Simulation summary

According to r²SCAN, the Ga–vacancy pair in Si (lowest formation energy configuration for each q) (remark: the spin is unsure) has a (0/1-) charge transition level above the VBM of 0.46 eV, a ∂(ε(0/-1) − E_VBM)/∂P of -5 meV/GPa and a d[E_C − ε(0/-1)]/dP of -13 meV/GPa.

At the transition-state theory with Eckart tunneling on ωB97M-V//ωB97X-D3(BJ) level, the gas-phase protolysis Rh(CH2CHCH2)3 + CH3C(O)OH → Rh(CH2CHCH2)2(CH3C(O)O) + CH3CHCH2 (remark: this method missed its lab check on rates; part of the path wasn't followed, so the barrier may be higher) shows a log10 k at 100 °C (high-pressure limit, k in cm³ molecule⁻¹ s⁻¹) of -22.3, a log10 k at 200 °C (high-pressure limit, k in cm³ molecule⁻¹ s⁻¹) of -20.9, a log10 k at 300 °C (high-pressure limit, k in cm³ molecule⁻¹ s⁻¹) of -20.0 and a log10 k at 400 °C (high-pressure limit, k in cm³ molecule⁻¹ s⁻¹) of -19.3.

At the HISS + one-dimensional multiphonon theory with HSE06 coupling level, interstitial Ta in alpha-Al2O3 [R-3c] (net spin 1 μB at charge +2 and 2 μB at charge +1) (remark: one charge is never the lowest (negative U); other routes probably dominate; such values missed their lab check badly, and real capture can be far faster) shows a direct NMP electron capture cross section, 300 K, charge state +2 of 7.7e-22 cm².

At the rev-vdW-DF2 level, the step MoO₂I₂* + Si* → MoO₂I* + SiI* on Mo(321) with a preadsorbed Si coverage of 5.4 nm⁻² (cell cross-section 1.11 nm^2) shows a transition-state Mo–I bond length for the bond being broken of 3.41 Å, an I···Si distance in the TS geometry (bond making) of 2.66 Å, a magnitude of the TS imaginary frequency with the slab atoms held fixed of 40 1/cm, a net adsorbate charge at the transition state from Bader analysis of -1.91 e and an E_ZPE(TS) − E_ZPE(IS) of -0.01 eV.

According to G0W0 from r2SCAN + r2SCAN+rVV10 relaxation energies, Ba on Al's site in AlSb [F-43m] (remark: spin-orbit coupling matters here, and is left out; not converged with the cell's size; not checked against measurements) has a (0/1-) charge transition level above the VBM of 0.83 eV.

At the HSE06 level, a Gd-for-Si substitution in alpha-Si₃N₄ [No. 159] (6c Wyckoff site, 4 N neighbors at an average of 1.74 Å, chemical potentials referenced to the elemental phases (Δμ_i = 0)) (remark: the guest's 4f shell is frozen; not checked against measurements) shows a defect formation energy at the valence band maximum (q = -3) of 16.50 eV.

At the r²SCAN level, an O atom (bonded to 3 Ga; 3.52 Å from the defect) at an O vacancy holding two H (charge +2; as one H on metal and a hydroxyl; the missing O was bonded to 1 In, 1 Ga and 1 Zn; nearest metals Zn at 1.9 Å, Ga at 1.9 Å, In at 2.3 Å, Ga at 3.3 Å and In at 3.7 Å) in a-InGaZnO (In:Ga:Zn = 3:2:1) (remark: not checked against measurements; a learned potential made the glass; without the cell's charged background, about 0.2 eV higher per unit of positive charge; with the core hole its sign may differ) shows an initial-state contribution to the O 1s binding energy shift from the average over O atoms in the defect-free film of 0.72 eV and a ΔE_B(O 1s, initial state) with respect to the same site in the defect-free cell of 0.04 eV.

At the HSE06 level, a vacant oxygen site near the boundary between the HfO₂ overlayer and gallium-terminated GaAs(001) (2.3 Å into the amorphous HfO2 from interface 2, the lower cation-terminated (001) face of GaAs against HfO2, at a site bonded to 3 Hf) (remark: one site in one model; one charge is only metastable; the defect moves or rebonds away from this site; not converged with the cell's size; a lower structure may be missing; this method missed its lab check) shows an E_t − E_v (+2/0), GaAs of 2.39 eV, a conduction band minimum of GaAs minus the (+2/0) charge transition level of -1.14 eV, a (+2/0) charge transition level above the VBM of amorphous HfO₂ of 4.57 eV and a trap level (+2/0) below E_C of a-HfO₂ of 0.98 eV.

At the DD-PBE0 level, O vacancy in amorphous In–Zn–O with a cation ratio In:Zn of 1:2 (sample mean) (remark: a learned potential made the glass; not checked against measurements; some of its traps are shallow in r2SCAN, and may ionise in a larger cell) shows an E_C − ε(+2/0) with each charge state at its lowest-energy site of -0.13 eV.

According to r2SCAN+rVV10//rev-vdW-DF2, the reaction SiH₃N(CH₃)₂* → SiH₂N(CH₃)₂* + H* on Ni/Si-terminated NiSi(111) precovered with 1.9 (Cp) per nm² (cell cross-section 1.54 nm^2) (remark: the same calculation in rev-vdW-DF2 missed its lab check on clean surfaces' barriers; an adsorbed state may be short-lived; the saddle has no imaginary mode on a rigid slab; the saddle is mainly another motion than the bond's breaking) has an activation energy from the adsorbed reactant of 0.10 eV.

At the RPBE on r2SCAN geometries level, vacancy-assisted In migration in ScAl [No. 221] (substitutional on the Al site, paired with an Al vacancy, chemical potentials limited by the elemental phases or spontaneous vacancy formation, competing compounds neglected) (remark: the same calculation in r2SCAN missed its lab check; an upper bound; diffusion in real samples may be far faster) shows an activation energy for diffusion including vacancy formation in the scandium-rich limit of 2.72 eV and an activation energy for diffusion including vacancy formation in the aluminum-rich limit of 3.58 eV.

At the HSE06 band edges on the r2SCAN+rVV10 line-up level, a shorted capacitor of wurtzite Al0.67Sc0.33N (0001) between Ti-ended TiN(111) electrodes (8 cation planes thick, ordered alloy with zigzag chains of the rarer cation, rock-salt TiN strained to fit the film, abrupt single-domain model, with Ta in place of the metal of the electrode's first plane at its top interface, polarized away from the top interface) (remark: this method missed its lab check; the electrode is strained by up to 5.6%; an electrode reconstructed) shows an electron SBH at the interface on the tail side of the polarization vector of 1.06 eV, a conduction-band offset from the electrode Fermi level (P toward the interface) of 2.07 eV, a Φ_p (P pointing away from the interface) of 3.24 eV and a hole SBH at the interface on the head side of the polarization vector of 2.23 eV.

At the HSE06 level, a Hf-for-Zr substitution paired with a La-for-Zr substitution in monoclinic ZrO₂ [No. 14] (charge 0, spin 1/2, about C1 symmetry, nucleus: Zr with 7 O at 2.03 to 2.33 Å, 3.9 Å from the atom with the most spin) (remark: a lower, rearranged state exists; the isotropic part is numerically unsure by about 3 MHz; the isotropic part lacks core polarization) shows a zirconium-91 principal hyperfine coupling (smallest in magnitude) of -1.56 MHz, an A(⁹¹Zr) principal value (middle in magnitude) of -1.63 MHz and a ⁹¹Zr principal hyperfine coupling constant of largest magnitude of -12.0 MHz.

At the r²SCAN level, wurtzite ZnS with Mg on 33.3% of the cation sites (stress-free, one quasi-random Zn32Mg16S48 cell) (remark: the same calculation in HSE06 missed its lab check) shows a calculated bandgap (counting any defect levels) of 3.15 eV.

According to PBE0-D3(BJ)//ωB97X-D3(BJ), the gas-phase dissociative electron attachment e⁻ + MnCp(CO)(PH3) → MnCp(PH3)⁻ (as loosely held pieces) + CO (remark: not checked against measurements; a ground state's spin is unsure) has a thermodynamic threshold energy at 0 K of 0.68 eV.

According to HSE06, Ca on Y's site next to Zr on Y's site in cubic Y2O3 [Ia-3] (in its lowest form at each charge) (remark: not checked against measurements) has a (0/1-) charge transition level above the VBM of 5.44 eV, a ∂(ε(0/-1) − E_VBM)/∂P of 17 meV/GPa and a d[E_C − ε(0/-1)]/dP of 12 meV/GPa.

According to DD-r2SCAN, Be on C's site next to a vacancy of C in C [Fd-3m] (net spin 2 μB at charge -2 and 1 μB at charge -3) (remark: an unsure charge correction) has a mass-weighted structural difference ΔQ = (Σ m_i ΔR_i²)^½ between charge states -2 and -3 of 0.62 amu^½ Å and a largest atom displacement on changing charge state, -2/-3 of 0.17 Å.

At the rev-vdW-DF2 level, the band of the umbrella of CH3 bonded to C (4 modes per cell) at the reacting site after the step SiH3(NiPr2) → SiH3* + NiPr2* on Ru(0001) (clean) (supercell cross-section 1.0 nm²) (remark: such values missed their lab check in r2SCAN+rVV10; the product may have lower forms) shows an intensity-weighted mean harmonic frequency of 1339 1/cm.

According to harmonic transition-state theory on r2SCAN+rVV10//rev-vdW-DF2, *CHCHCHCHCHO + *O → *CHCHCHCHCO + *OH on Pt(111) (remark: the same calculation in rev-vdW-DF2 missed its lab check on barriers) has a log10 of the forward rate constant in s⁻¹ at 200 °C, per site at unit coverages of -0.4, a log10 of the forward rate constant in s⁻¹ at 300 °C, per site at unit coverages of 2.0, a log10 of the forward rate constant in s⁻¹ at 400 °C, per site at unit coverages of 3.6 and a base-10 logarithm of the per-site reverse rate constant in s⁻¹ at 300 °C and unit coverages of -2.2.

According to HSE06 on r2SCAN geometries, an O atom (bonded to 4 In; 3.29 Å from the defect) at an O vacancy with one H 2.0 Å away (charge -1; as H on metal; the missing O was bonded to 3 In and 1 Zn; the metals nearest to the vacant site are Zn at 1.5 Å, In at 2.0 Å, In at 2.3 Å, In at 2.8 Å and In at 3.0 Å) in amorphous indium-zinc oxide (1:1 In:Zn) (remark: such values missed their lab check; a learned potential made the glass; it may ionize in a larger cell; metals trap two of the electrons, and in HSE06 such forms are almost never as stable as charge +1) has a ¹⁷O quadrupole coupling constant (C_Q) of -3.65 MHz.

According to r²SCAN, an As-for-La substitution in rhombohedral perovskite LaAlO₃ has a number of singly occupied orbitals in the +2 charge state of 0.0, a number of singly occupied orbitals in the 0 charge state of 0.0, a number of singly occupied orbitals in the -1 charge state of 1, a number of singly occupied orbitals in the -2 charge state of 0.0 and a m_loc(As), q = -1, PAW-sphere projection of 0.46 μB.

According to r2SCAN on HSE06 geometries, an Au-for-Si substitution in zinc-blende Si₀.₅Ge₀.₅ (an ordered alloy, charge 0, spin 1/2, about Cs symmetry, nucleus: Ge with 3 Si at 2.38 to 2.41 Å and 1 Au at 2.51 Å, with the most spin, mean of 2 alike) (remark: not the lowest state that a search found; the ground state is unsure; sensitive to the k-mesh) has an atomic spin population (Voronoi partitioning) of 0.173 electrons.

At the optB88-vdW//rev-vdW-DF2 level, the reaction CH3NC(CH3)NCH* → CH3CNCH* + CH3N* on Co/Si-terminated CoSi2(110) (remark: the same calculation in rev-vdW-DF2 missed its lab check) shows an activation energy from the adsorbed reactant of 0.95 eV.

At the r2SCAN+rVV10 level, a single In adatom on TiN(111), with a full layer of NH in the places of the next N (unreacted with the surface) (remark: this method missed its lab check; an idealized termination) shows an E_bind vs. free atom (> 0 if bound) of 2.01 eV.